B3SbAs2 (Imm2), (010) surface, 5.2 Å film; r2SCAN meta-GGA; work function 5.20 eV
TiGeSi (Fdd2), (100) facet, 7.3 Å thin film; MS2; work function 3.98 eV